Task: estimate the DFT (r2SCAN) result for Nb$_9$Ta$_3$Ga$_2$Sc$_9$CoO$_{48}$ in P2, monoclinic.
Answer: calculated band gap 2.11 eV

Task: estimate the DFT (r2SCAN) result for NbFe$_2$Mn$_6$N$_9$ in C2/m, monoclinic.
Answer: largest atomic moment 3.36 μB, magnetisation 0.00 T, size of the spin polarisation at Fermi level 0.00 % and lead of parallel spins over the best other order -54 meV per magnetic atom